{"formula": "reaction Rh(cod)(Cp)* → Rh(cyclo[CCHCHCHCH])(cod)* + H* on Rh(111)", "case": "cod: 1,5-cyclooctadiene", "xc": "RPBE//rev-vdW-DF2", "remark": "the reactant is unbound in this method, so this means little", "forward barrier Ea,fwd, referenced to the adsorbed reactant [eV]": 0.65}
{"formula": "diamond cubic Si", "case": "sulfur-indium pair (SSi–InSi), charge +1, atom: S with 3 Si at 2.35 to 2.36 Å and 1 In at 2.73 Å, part of the defect", "xc": "HSE06 ΔSCF on r²SCAN geometries", "remark": "such values missed their lab check, which had only other elements; one k-point can split like atoms by about 0.3 eV; less sure, as charge may have moved towards the hole", "S 2p binding energy minus that of sulfur substituting for silicon in charge state 0 [eV]": 0.89}
{"formula": "gaseous CoOBr⁺", "case": "quartet, rearranged, cation of: bromooxocobalt", "xc": "ωB97X-D3(BJ)", "Co partial atomic charge (Hirshfeld) [e]": 0.88, "O partial atomic charge (Hirshfeld) [e]": -0.20, "Br partial atomic charge (Hirshfeld) [e]": 0.33, "Hirshfeld spin population on the Co atom": 2.55, "Hirshfeld spin population on the O atom": 0.28, "Hirshfeld spin population on the Br atom": 0.17}
{"formula": "gas-phase dissociation GaMe(NH2)⁺ → GaMe + NH2⁺", "xc": "ωB97M-V//ωB97X-D3(BJ)", "remark": "not checked against measurements", "E_diss at 0 K [eV]": 6.93}
{"formula": "amorphous InGaZnO4 of low density (5.53 g/cm³)", "case": "O atom (bonded to 1 In, 1 Ga and 2 Zn; 3.33 Å from the defect) at an O vacancy holding one H (charge +1; as H on metal; the missing O was bonded to 2 In and 1 Zn; nearest metals In at 1.9 Å, In at 2.0 Å, In at 3.2 Å, Zn at 3.4 Å and In at 3.4 Å)", "xc": "HSE06 on r²SCAN geometries", "remark": "such values missed their lab check; a learned potential made the glass; includes a lasting rearrangement of the glass", "C_Q (e²qQ/h) of ¹⁷O [MHz]": 2.78}
{"formula": "Pt monomer on bare InP(110)", "xc": "HSE06+D3(BJ)//r²SCAN+rVV10", "remark": "the same calculation in r2SCAN+rVV10 missed its lab check on metal adatoms; the adatom is metastable, as it's lower once it enters or rearranges the surface", "adsorption energy relative to the free atom (negative = bound) [eV]": -4.708}
{"formula": "the gas-phase reaction Hf(CH3)2Cp2 + cyclo[OSiH2OSiH2] → Hf(OSiH2OSiH2(cyclo[CHCHCHCHCH]))(CH3)2Cp", "case": "second reactant: a molecular model of a siloxane ring of two Si; surface modeled: silica", "xc": "PW6B95-D3(BJ)//ωB97X-D3(BJ)", "remark": "not checked against measurements", "ΔH_rxn at 298 K [kJ/mol]": -51.4}
{"formula": "monoclinic ZrO2", "sg": "P21/c", "case": "interstitial Cu, with the pure elements as reservoirs", "xc": "r²SCAN with HSE06 band edges", "remark": "a lower state may be missing; not checked against measurements", "formation energy ΔEf with the Fermi level at the center of the bandgap [eV]": 2.09, "energetically most favorable charge state, Fermi level halfway between VBM and CBM [e]": 1}
{"formula": "gas-phase reaction AlCl2(NEtMe) → AlCl2(NHMe) + C2H4", "xc": "PBE0-D3(BJ)", "remark": "not checked against measurements", "Δ‡H at 298 K (one step) [kJ/mol]": 298.9, "entropy of activation at 298 K and 1 bar (one step) [J/(mol K)]": -4}
{"formula": "a rearranged form of fluorinated wurtzite ZnO(10-10), with F, after replacing 1.5 O per nm² by 2 F each", "case": "1.34 nm² cell", "xc": "HSE06//r²SCAN+rVV10", "remark": "a rebuilt layer, which a real surface needn't reach", "shift of the vacuum level from the unmodified surface, relative to the potential deep in the slab [eV]": 0.29}
{"formula": "hydroxylated (0001) surface of α-quartz SiO2 with 9.7 geminal silanol groups nm⁻²", "case": "etch step (*O)2SiF2 + HF(g) + HF(g) → (*O)SiF3 + *OH + HF(g) (HF breaking the Si-O back bond, with a second HF as the proton's relay), 1.44 nm² cell", "xc": "ωB97M-V//r²SCAN+rVV10", "remark": "r2SCAN+rVV10 missed its lab check on barriers; a higher saddle may lie on the way; the saddle covers only a later part of the step", "Ea from the adsorbed state [eV]": 1.36, "apparent activation barrier relative to the separated reactants [eV]": 0.33}
{"formula": "Ag", "sg": "Fm-3m", "case": "interstitial P", "xc": "DFT (r2SCAN)", "defect relaxation volume (216-site supercell) [Å3]": 29.1, "nearest defect atom–Ag distance [Å]": 2.38, "QTAIM charge of the P defect atom [e]": -0.31}